Computed values

indium vanadium fluoride (In<sub>3</sub>V<sub>2</sub>F<sub>9</sub>) in R-3c, No. 167 by r²SCAN+U → largest spin moment within a sphere 1.50 μB, mean spin splitting in the top 1 eV of filled states 0.005 eV, mean spin splitting in the bottom 1 eV of empty states 0.00 eV, best other order less best altermagnet 0.0 meV per magnetic atom